Pb2HfTiO6 (space group Fm-3m)
functional: DFT-PBEsol
remark: without LO-TO splitting
highest Γ-point phonon frequency: 831 cm-1

cubic V6PdPt (space group Pm-3)
functional: SevenNet-l3i5 (machine-learned potential)
remark: without LO-TO splitting
highest Γ-point phonon frequency: 216 cm-1

WNb2Mo4 (space group R3m)
functional: PET-OMAD-S (machine-learned potential)
remark: without LO-TO splitting
highest Γ-point phonon frequency: 231 cm-1

orthorhombic MgNb2S4 (space group Pnnm)
functional: PET-OMat-S (machine-learned potential)
remark: without LO-TO splitting
highest Γ-point phonon frequency: 398 cm-1

hexagonal MoPt7 (space group P-6m2)
functional: DFT-HSE06
remark: without LO-TO splitting
highest Γ-point phonon frequency: 195 cm-1

orthorhombic C4H6I2N2Zn (space group Cmcm)
functional: r2SCAN+D3(BJ)
remark: without LO-TO splitting
highest Γ-point phonon frequency: 3143 cm-1

trigonal In4GaYN6 (space group P3)
functional: GFN1-xTB (tight binding)
remark: without LO-TO splitting
highest Γ-point phonon frequency: 612 cm-1

ScHfAs (space group P4/nmm)
functional: PET-OMAD-S (machine-learned potential)
remark: without LO-TO splitting
highest Γ-point phonon frequency: 234 cm-1

La4AsP2Se (space group P2/m)
functional: DFT-PBEsol
remark: without LO-TO splitting
highest Γ-point phonon frequency: 256 cm-1

hexagonal Y2ZrCu6 (space group P6/mmm)
functional: PET-OMat-S (machine-learned potential)
remark: without LO-TO splitting
highest Γ-point phonon frequency: 239 cm-1

Pb2SnSiP4 (space group I-4)
functional: PET-OMat-S (machine-learned potential)
remark: without LO-TO splitting
highest Γ-point phonon frequency: 454 cm-1

monoclinic K2Li2RhO4 (space group C2/m)
functional: SevenNet-l3i5 (machine-learned potential)
remark: without LO-TO splitting
highest Γ-point phonon frequency: 660 cm-1